Mg2BaP2O8 (No. 147), (10-11) face, slab thickness = 4.0 Å
functional: r²SCAN
specific surface energy: 0.54 J/m²

IrPTe (No. 29)
functional: PBEsol
bulk modulus B: 172 GPa

AlCo3Sc2 (No. 194), (10-10) face, slab thickness = 13.0 Å
functional: HSE06
density of electronic states g(E) within roughly 0.2 eV on either side of the Fermi level: 0.344 states/eV per atom
spin polarization around the Fermi energy: 8.46 %
maximum local spin moment: 1.883 Bohr magnetons

Cr3NAs (No. 140), (100) face, slab thickness = 7.9 Å
functional: r²SCAN
remark: doubtful: the cells may be in different spin or electronic states, so their differences needn't come from the stated change
specific surface energy: 0.53 J/m²

La4YSe5 (I4/mmm), (110) surface, 6.0 Å film
functional: r²SCAN
theoretical bandgap: 0.00 eV

Mo2CaO4 (No. 63), neutral vacant Ca site, simulation box of 42 atoms
functional: HSE12
density of electronic states g(E) within roughly 0.4 eV on either side of the Fermi level: 0.152 states/eV per atom

ordered Mg0.5Cd0.5Te (No. 12)
functional: r²SCAN+D4+SOC
density of electronic states g(E) within roughly 0.2 eV on either side of the Fermi level: 0.256 states/eV per atom

SrLiP (No. 194), (11-20) face, slab thickness = 6.5 Å
functional: AM05
ionisation energy: 3.00 eV

In6Y2La (No. 191), (10-10) face, slab thickness = 7.4 Å
functional: MS-PBEl
remark: doubtful
density of electronic states g(E) within roughly 0.2 eV on either side of the Fermi level: 0.662 states/eV per atom

Nb3Au2 (I4/mmm), Cu substituting for Au, 1 in 10
functional: r²SCAN
density of electronic states g(E) within roughly 0.4 eV on either side of the Fermi level: 0.613 states/eV per atom

Pt2ZrS2Te4 (No. 156), neutral antisite Te on the Zr sublattice, simulation box of 36 atoms
functional: r²SCAN+rVV10
average displacement of first-nearest-neighbor atoms away from the defect site: 0.077 angstrom
maximum atomic displacement in the host lattice: 0.247 angstrom

dipotassium polonide (No. 225), (111) face, slab thickness = 19.1 Å
functional: PET-MAD-S 1.6 (machine-learned potential)
specific surface energy: 0.18 J/m²

Sn2Ti6O (No. 225), (111) face, slab thickness = 9.5 Å
functional: PBEsol
E_vac − EF: 4.33 eV

TaCuRb2S4 (No. 70), neutral vacant S site, pure-element reservoirs, 32-atom supercell
functional: r²SCAN+D3(BJ)-ATM
remark: doubtful: it includes the strain energy of another functional's geometry
E_form: 3.95 eV

AlAu3Pd4 (No. 139), neutral vacant Pd site, simulation box of 32 atoms
functional: HISS
density of electronic states g(E) within roughly 0.4 eV on either side of the Fermi level: 0.196 states/eV per atom

silver aluminium diselenide (No. 156)
functional: HSE06
theoretical lowest direct bandgap: 1.989 eV
observed: AgAlSe2 (chalcopyrite, I-42d): band gap = 2.55 eV